Computed values

SiP (space group R-3m), P = 4.5 GPa; r2SCAN+D3(BJ); lattice parameter along the a axis 3.466 Å; cell length c 21.31 Å; density 2.655 g cm⁻³; mean nearest-neighbour distance 2.231 Å; shortest P–X distance (X in the first shell) 2.231 Å; distance from P to its farthest first-shell neighbor 2.231 Å [experiment: SiP (Cmc21) at ambient pressure: density = 2.4 g/cm³ (powder)]